NbCu2 in P63/mmc, (10-10) surface, 8.4 Å film by r2SCAN meta-GGA → density of states within about 0.2 eV of the Fermi energy 0.990 states/eV per atom
La2ZnIn in P4/mmm, (110) surface, 13.3 Å film by vdW-DF2 → density of states within about 0.2 eV of the Fermi energy 1.137 states/eV per atom
Cu2La3Zn7(100) in C2/m, no. 12, 8.8 Å slab by HSE12s → density of states within about 0.2 eV of the Fermi energy 0.599 states/eV per atom
AlInSr6(100) in I4/mmm, no. 139, 8.6 Å slab by r2SCAN meta-GGA → density of states within about 0.2 eV of the Fermi energy 0.894 states/eV per atom
Pt(110) in I4/mmm, no. 139, 16.6 Å slab by GGA-PBEsol → density of states within about 0.2 eV of the Fermi energy 1.182 states/eV per atom
CoMoTiV(110) in F-43m, no. 216, 6.3 Å slab by HISS → density of states within about 0.2 eV of the Fermi energy 0.536 states/eV per atom
AgBa2Sr(100) in Pnma, no. 62, 8.5 Å slab by HLE17 → density of states within about 0.2 eV of the Fermi energy 1.383 states/eV per atom
AgAuSb(110) in F-43m, no. 216, 4.5 Å slab by HSE06 hybrid DFT → density of states within about 0.2 eV of the Fermi energy 0.424 states/eV per atom
Au3Mn, (100)-oriented film, approx. thickness 8 Å, Cu instead of the outermost Au by WC → density of states within about 0.2 eV of the Fermi energy 0.436 states/eV per atom, spin polarisation in the vicinity of the Fermi level -31.05 %, largest on-site spin moment 4.491 μ_B
Ti3Ga2N in P4132, (001) surface, 10.2 Å film by SOGGA → density of states within about 0.2 eV of the Fermi energy 0.767 states/eV per atom
Mo4V in C2/m, no. 12 by GGA-PBEsol → density of states within about 0.2 eV of the Fermi energy 0.534 states/eV per atom
AgIn2Sc3 in P4/mmm, no. 123 by HSE06 hybrid DFT → density of states within about 0.2 eV of the Fermi energy 0.478 states/eV per atom
CuSn2 in Pnma, (001) surface, 5.9 Å film by GGA-PBEsol → density of states within about 0.2 eV of the Fermi energy 0.443 states/eV per atom
Bi2HgSn2(001) in P-1, no. 2, 17.2 Å slab by optB86b-vdW → density of states within about 0.2 eV of the Fermi energy 0.481 states/eV per atom
Ba2Cd(110) in I4/mmm, no. 139, 11.9 Å slab by r²SCAN+SOC → density of states within about 0.2 eV of the Fermi energy 1.033 states/eV per atom
CoGeZr(010) in Pnma, no. 62, 7.8 Å slab by GGA-PBEsol → density of states within about 0.2 eV of the Fermi energy 0.877 states/eV per atom
BiMg4Pd(001) in C2/c, no. 15, 10.5 Å slab by r²SCAN+SOC → density of states within about 0.2 eV of the Fermi energy 0.302 states/eV per atom
Ga2MoTi3(110) in P4/mmm, no. 123, 6.8 Å slab by HSE06 hybrid DFT → density of states within about 0.2 eV of the Fermi energy 0.719 states/eV per atom
AuBi2Sb in R-3m, no. 166 by rMS-RPBEl → density of states within about 0.2 eV of the Fermi energy 0.470 states/eV per atom, mean Fermi speed 12.05 10⁵ m/s
AgIn5 in P4/mmm, (110) surface, 9.2 Å film by r2SCAN meta-GGA (remark: doubtful) → density of states within about 0.2 eV of the Fermi energy 0.415 states/eV per atom
AuCa2Ge2(010) in C2/m, no. 12, 6.6 Å slab by optB88-vdW → density of states within about 0.2 eV of the Fermi energy 0.547 states/eV per atom
BaSr in I4_1/amd, no. 141 by r2SCAN meta-GGA → density of states within about 0.2 eV of the Fermi energy 1.091 states/eV per atom
Ag2BaPd(11-20) in R-3m, no. 166, 4.6 Å slab by DFT-LDA → density of states within about 0.2 eV of the Fermi energy 0.427 states/eV per atom
In5TiZr4(110) in P4/mmm, no. 123, 4.4 Å slab by r²SCAN+SOC → density of states within about 0.2 eV of the Fermi energy 2.074 states/eV per atom